luzonite-type Ga3InP4 (P-43m), neutral Ga vacancy, 32-atom cell / PBEsol (remark: doubtful: the moment doesn't fit the electron count, so bands are partly filled on this k-mesh) / total magnetization of the cell: 0.774 Bohr magnetons / largest single-site spin moment (m_max): 0.071 Bohr magnetons
umangite (Cu3Se2), (1 0 0) facet, 9.4 Å film / PBE (remark: doubtful: it includes the strain energy of another functional's geometry) / surface energy per unit area: 1.09 J m-2